wolframite NiWO4 ((001)-layered antiferromagnetic order) was studied in vdW-DF, where its net magnetic moment μ equals 0.00 μ_B/atom.
A 2D sheet of iron telluride FeTe (in the FeSe lattice) was studied in DFT (r2SCAN), where its maximum atom-resolved spin moment equals 2.666 Bohr magnetons.
Within r2SCAN+rVV10, the yttrium scandium aluminum nitride YSc2AlN4 in P2/m is found to have a K_0 of 205 GPa.
the potassium tungsten oxide K2W3O9 in P-3m1 ([11-20] axis strained uniaxially by -1.5%) was studied in DFT-PBEsol, where its average volume per atom equals 12.5 Å^3/atom.
Within DFT-PBEsol, ordered In0.75Ga0.25Te0.875S0.125 in Amm2 is found to have an average volume per atom of 29.3 Å^3/atom.
Within PET-OMat-S (machine-learned potential), rock-salt ScBi in Fm-3m is found to have a K_0 of 57 GPa.
Ga2PAs in P3m1 (+2.4% biaxial strain in the (0001) plane, other dimensions held) was studied in GFN1-xTB (tight binding) (remark: without LO-TO splitting), where its highest-frequency Γ mode without LO–TO splitting equals 287 cm-1.
InBP2 in R3m was studied in DFT (LDA), where its K_0 equals 91 GPa.